Computed values

antipolar Pbca Hf0.5Zr0.5O2 (010) slab in vacuum (6 cation layers), indices in the a, b, c = 10.0, 5.2, 5.1 Å setting, Hf/Zr alternating plane by plane, after adsorption of 2 HF per side per 51 Å² cell
functional: r2SCAN+rVV10
remark: not checked against measurements; sensitive to the arrangement of H
effective coordination number in cation layer 1 (counted from the face with the higher vacuum level): 6.1
effective coordination number in cation layer 2 (counted from the face with the higher vacuum level): 6.9
effective coordination number in cation layer 3 (counted from the face with the higher vacuum level): 6.8
effective coordination number in cation layer 4 (counted from the face with the higher vacuum level): 6.9
effective coordination number in cation layer 5 (counted from the face with the higher vacuum level): 6.8
effective coordination number in cation layer 6 (counted from the face with the higher vacuum level): 6.1

isolated TiO2(001) slab of 6 cation planes built from the α-PbO2-like Pbcn phase, orientation referred to a 4.5 Å × 5.5 Å × 4.9 Å cell, 2×1 periodic cell, after adsorption of 5 H2O per 50 Å² on each face
functional: r2SCAN+rVV10
remark: not checked against measurements
effective coordination number in cation layer 1 (counted from the surface, mean of both faces): 5.5
effective coordination number in cation layer 2 (counted from the surface, mean of both faces): 5.6
effective coordination number in cation layer 3 (counted from the surface, mean of both faces): 5.6